First-principles data

| Crystal | Functional | Remark | Result |
|---|---|---|---|
| SiO2 (100) [P41212]/LiF (100) [Fm-3m] heterojunction | r²SCAN+rVV10 with HSE06 band edges | - | VBO (SiO2 − LiF) 1.65 eV; CBO (SiO2 − LiF) -2.65 eV |
| KMgH3 (110) [Pm-3m]/CuInS2 (101) [I-42d] heterojunction, coincidence cell 2 | r²SCAN+rVV10 with HSE06 band edges | - | VBO (KMgH3 − CuInS2) -1.30 eV; CBO (KMgH3 − CuInS2) 1.13 eV |
| R-3m CuRhO2(01-12) on P63/mmc MoTe2(0001) | r²SCAN+rVV10 with HSE06 band edges | - | VBO (CuRhO2 − MoTe2) -0.0526 eV; CBO (CuRhO2 − MoTe2) 1.03 eV |
| Fm-3m Be2C(111) on F-43m InSb(111)A | r²SCAN+rVV10 with HSE06 band edges | - | VBO (Be2C − InSb) -0.344 eV; CBO (Be2C − InSb) 1.35 eV |
| HfO2 (210) [Pca21]/MgBe2N2 (0001) [P-3m1] heterojunction | r²SCAN+rVV10 with HSE06 band edges | - | VBO (HfO2 − MgBe2N2) -2.33 eV; CBO (HfO2 − MgBe2N2) -1.71 eV |
| F-43m ZnTe(111)B on R-3m La2GeI2(0001) | r²SCAN+rVV10 with HSE06 band edges | - | VBO (ZnTe − La2GeI2) 0.341 eV; CBO (ZnTe − La2GeI2) 1.74 eV |
| InGaP2 (001) [P-4m2] [zincblende (100)]/Ca3Ti2O7 (100) [Cmc21] heterojunction | r²SCAN+rVV10 with HSE06 band edges | - | VBO (InGaP2 − Ca3Ti2O7) 2.80 eV; CBO (InGaP2 − Ca3Ti2O7) 0.553 eV |
| Pm-3m BaSnO3(100) on P4/nmm AcOBr(001) | r²SCAN+rVV10 with HSE06 band edges | - | VBO (BaSnO3 − AcOBr) 1.55 eV; CBO (BaSnO3 − AcOBr) -1.05 eV |
| Pr2O3 (01-11) [P-3m1]/AgAlTe2 (110) [I-42d] heterojunction | r²SCAN+rVV10 with HSE06 band edges | 4f levels left out | VBO (Pr2O3 − AgAlTe2) -2.26 eV; CBO (Pr2O3 − AgAlTe2) 0.971 eV |
| I-42d CuBSe2(110) on Pa-3 RuSe2(100) | r²SCAN+rVV10 with HSE06 band edges | - | VBO (CuBSe2 − RuSe2) 0.509 eV; CBO (CuBSe2 − RuSe2) 1.63 eV |
| ZrO2 (110) [Fm-3m]/KI (100) [Fm-3m] heterojunction, coincidence cell 2 | r²SCAN+rVV10 with HSE06 band edges | - | VBO (ZrO2 − KI) -1.13 eV; CBO (ZrO2 − KI) -0.850 eV |
| P-3m1 CaCd2As2(0001) on Fm-3m PbS(111), fit 2 | r²SCAN+rVV10 with HSE06 band edges | - | VBO (CaCd2As2 − PbS) 0.331 eV; CBO (CaCd2As2 − PbS) 0.793 eV |
| Mg2Ge (110) [Fm-3m]/CuGaS2 (110) [I-42d] heterojunction | r²SCAN+rVV10 with HSE06 band edges | - | VBO (Mg2Ge − CuGaS2) 1.23 eV; CBO (Mg2Ge − CuGaS2) -0.533 eV |
| GeO2 (10-11) [P3121]/Li2CN2 (101) [I4/mmm] heterojunction | r²SCAN+rVV10 with HSE06 band edges | - | VBO (GeO2 − Li2CN2) -2.35 eV; CBO (GeO2 − Li2CN2) -1.84 eV |
| CaSnO3 (01-12) [R-3]/LaOF (001) [P4/nmm] heterojunction | r²SCAN+rVV10 with HSE06 band edges | - | VBO (CaSnO3 − LaOF) -1.02 eV; CBO (CaSnO3 − LaOF) -2.61 eV |
| Ba2ZnO3 (001) [C2/c]/VFeSb (100) [F-43m] heterojunction | r²SCAN+rVV10 with HSE06 band edges | - | VBO (Ba2ZnO3 − VFeSb) -2.46 eV; CBO (Ba2ZnO3 − VFeSb) 0.563 eV |
| InSe (0001) [P63/mmc]/Si (111) [Fd-3m] heterojunction | r²SCAN+rVV10 with HSE06 band edges | - | VBO (InSe − Si) 0.876 eV; CBO (InSe − Si) 0.882 eV |
| R3c BiFeO3(11-20) on F-43m GaAs(110) | r²SCAN+rVV10 with HSE06 band edges | - | VBO (BiFeO3 − GaAs) -2.12 eV; CBO (BiFeO3 − GaAs) -0.0448 eV |
| Sb2Te3 (0001) [R-3m]/GaSb (111)A [F-43m] heterojunction | r²SCAN+rVV10 with HSE06 band edges | - | VBO (Sb2Te3 − GaSb) -0.383 eV; CBO (Sb2Te3 − GaSb) -0.785 eV |
| MgF2 (110) [P42/mnm]/AlN (10-10) [P63mc] heterojunction | r²SCAN+rVV10 with HSE06 band edges | - | VBO (MgF2 − AlN) -4.07 eV; CBO (MgF2 − AlN) -0.0801 eV |
| Ge2As2Te5 (0001) [P-3m1]/Bi2Se3 (0001) [R-3m] heterojunction | r²SCAN+rVV10 with HSE06 band edges | - | VBO (Ge2As2Te5 − Bi2Se3) 0.903 eV; CBO (Ge2As2Te5 − Bi2Se3) 1.13 eV |
| PbTiO3 (100) [P4mm]/LaAsTe (001) [Pnma] heterojunction | r²SCAN+rVV10 with HSE06 band edges | - | VBO (PbTiO3 − LaAsTe) -2.60 eV; CBO (PbTiO3 − LaAsTe) -0.198 eV |
| PrBr3 (10-10) [P63/m]/SrZnF4 (112) [I41/a] heterojunction | r²SCAN+rVV10 with HSE06 band edges | 4f levels left out | VBO (PrBr3 − SrZnF4) 2.84 eV; CBO (PrBr3 − SrZnF4) -0.503 eV |
| HgCdTe2 (001) [P-4m2] [zincblende (100)]/AgInO2 (01-12) [R-3m] heterojunction | r²SCAN+rVV10 with HSE06 band edges | - | VBO (HgCdTe2 − AgInO2) 1.05 eV; CBO (HgCdTe2 − AgInO2) -0.131 eV |
| BiOCl (001) [P4/nmm]/BaTiO3 (11-20) [R3m] heterojunction | r²SCAN+rVV10 with HSE06 band edges | - | VBO (BiOCl − BaTiO3) -0.855 eV; CBO (BiOCl − BaTiO3) -1.16 eV |
| R-3m CuRhO2(01-12) on F-43m InP(100) | r²SCAN+rVV10 with HSE06 band edges | - | VBO (CuRhO2 − InP) 0.428 eV; CBO (CuRhO2 − InP) 1.34 eV |
| NaCl (100) [Fm-3m]/ZnAl2O4 (100) [Fd-3m] heterojunction | r²SCAN+rVV10 with HSE06 band edges | - | VBO (NaCl − ZnAl2O4) -0.376 eV; CBO (NaCl − ZnAl2O4) 0.270 eV |
| SrSe (100) [Fm-3m]/GeO2 (100) [P42/mnm] heterojunction | r²SCAN+rVV10 with HSE06 band edges | - | VBO (SrSe − GeO2) 2.24 eV; CBO (SrSe − GeO2) 1.43 eV |
| ZrSiO4 (110) [I41/amd]/SeO2 (100) [P42/mbc] heterojunction | r²SCAN+rVV10 with HSE06 band edges | - | VBO (ZrSiO4 − SeO2) 0.462 eV; CBO (ZrSiO4 − SeO2) 1.93 eV |
| ZnAl2O4 (110) [Fd-3m]/BaTiO3 (110) [P4mm] heterojunction, coincidence cell 2 | r²SCAN+rVV10 with HSE06 band edges | - | VBO (ZnAl2O4 − BaTiO3) -0.172 eV; CBO (ZnAl2O4 − BaTiO3) 2.58 eV |
| InSe (0001) [P-6m2]/MoTe2 (0001) [P63/mmc] heterojunction, coincidence cell 2 | r²SCAN+rVV10 with HSE06 band edges | - | VBO (InSe − MoTe2) -0.443 eV; CBO (InSe − MoTe2) -0.550 eV |
| InSe (0001) [R3m]/CaCrO4 (100) [I41/amd] heterojunction | r²SCAN+rVV10 with HSE06 band edges | - | VBO (InSe − CaCrO4) 2.80 eV; CBO (InSe − CaCrO4) 0.364 eV |